We ran r²SCAN on Pd3HfSc2 (No. 65) and found that its ε2^inter(0.5 eV) is 33, its ε2^inter(0.75 eV) is 35, its ε2^inter(1 eV) is 20, its ε2^inter(1.25 eV) is 15, its ε2^inter(1.5 eV) is 9.6 and its ε2^inter(2 eV) is 6.3.
When C6H8N10O10 (P-1) is calculated with r²SCAN+rVV10 shifted to the HSE06 gap, the absorption threshold for vertical transitions at α = 1 μm⁻¹ is 3.41 eV, the computed offset of the absorption onset above the band gap is 0.02 eV, the absorption threshold for vertical transitions at α = 10 μm⁻¹ is 3.48 eV, the α_dir(589 nm) is 0.00 per μm and the limiting efficiency of a 0.5-micrometre-thick solar cell based on the direct absorption spectrum is 1.7 %.
We ran r²SCAN on Al6CuMn5 (No. 65) and found that its Mn 3d partial density of states at the Fermi level per eV per Mn atom is 0.53, its Cu 3d partial density of states at the Fermi level per eV per Cu atom is 0.099 and its Al 3p partial density of states at the Fermi level per eV per Al atom is 0.21.
When Nb2TaTe6 (No. 8) is calculated with r²SCAN+rVV10 (remark: metallic, and in good metals electrons carry most of the heat), the Pugh ratio (K/G) is 1.55, the longitudinal sound velocity vL is 3.11 km s⁻¹, the transverse elastic wave velocity vt is 1.83 km s⁻¹, the Debye sound velocity vD is 2.03 km s⁻¹, the Debye characteristic temperature is 202 K and the minimal lattice thermal conductivity (k_min) is 0.42 W/mK.
When AuPdGe2 (No. 164) is calculated with r²SCAN, the volume-specific absorption cross-section σ_abs/V of a small sphere in H₂O (400–700 nm) is 17 μm²/μm³ and the volume-specific absorption cross-section σ_abs/V of a small sphere in H₂O (700–1350 nm) is 3.5 μm²/μm³.
When WNb9O25 (No. 5) is calculated with r²SCAN+U, the mean net atomic charge of Nb from Bader analysis is 2.87 e, the mean net atomic charge of W from Bader analysis is 3.06 e and the mean net atomic charge of O from Bader analysis is -1.15 e.
When HfTb3K3S8 (No. 166) is calculated with r²SCAN+rVV10, the formation energy per atom is -2.12 eV/atom.
When VMnRb2S4 (No. 70) is calculated with r²SCAN+rVV10, the average Bader volume per Rb atom is 28.9 Å^3, the average Bader volume per Mn atom is 13.2 Å^3, the average Bader volume per V atom is 10.0 Å^3 and the average Bader volume per S atom is 34.1 Å^3.